{"compound": "P at the Σ5 (001) twist grain boundary in bcc Mo", "system": "one solute atom per 0.99 nm²", "method": "r²SCAN", "remark": "this method missed its lab check", "E_seg at the most favorable segregation site, relative to a substitutional site in bulk Mo (negative if bound) [eV]": -1.78}
{"compound": "Ag at the Mo/TiN coincidence phase boundary, (110) plane of Mo against the Ti-terminated (111) plane of TiN", "system": "one solute atom per 0.98 nm², matched at 14:13 surface cells, rotated by 0.8°, TiN strained by 0.2% and -2.7%", "method": "r²SCAN", "remark": "not checked against measurements; an idealized interface, with no sites tried inside the TiN", "E_seg at the most favorable segregation site, relative to a substitutional site in bulk Mo (negative if bound) [eV]": -0.69}